Computed values

crystal  symmetry  theory  formation energy [eV per atom]
Se6Sn2Zr  P-31m  r2SCAN+D3(BJ)  -0.75